Simulation summary

Compound, Space group, Theory, Remark, Result
Cs2PbSnGeTe4, Cm, HSE06, -, mean distance from Sn to its 5 nearest neighbours 3.060 Å; mean distance from Ge to its 5 nearest neighbours 2.961 Å
Pb7SnPd7, Pm, r2SCAN, "doubtful: the cells may differ in a second way, such as a distortion that only some of them made, so their differences needn't come from the stated change", mean distance from Sn to its 5 nearest neighbours 2.805 Å